Calculated properties

SOGGA11 gives the lead vanadium oxide Pb3V2O7 (I4/mmm) (remark: doubtful: it includes the strain energy of another functional's geometry) an E_form of -1.33 eV per atom.
vdW-DF-cx gives chalcopyrite cadmium silicon diarsenide an E_form of -0.08 eV per atom. Experimentally, CdSiAs2 (I-42d) has a formation enthalpy of -74.5 kJ/mol.
HSE06 gives cubic perovskite BaMoO3 (Pm-3m) (remark: doubtful: it includes the strain energy of another functional's geometry) an E_form of -2.40 eV per atom. In the lab, it shows a formation enthalpy of -289 kcal/mol (298 K).
PBEsol predicts that Cd5Hg2Se7 (R3m) has an E_form of -0.45 eV per atom.
rSCAN gives SnTiH6 (Fm-3m) an E_form of 0.32 eV per atom.
MACE-MPA-0 (machine-learned potential) predicts that intermetallic Fe5Ga (Cmmm) has an E_form of -0.06 eV per atom.
PBEsol gives intermetallic Zr2Ag (Cmmm) an E_form of 0.02 eV per atom.
r2SCAN predicts that Cs5AuAsP (R-3m) (R-3m chemical order, 100% hetero-pairs) has an E_form of -0.50 eV per atom.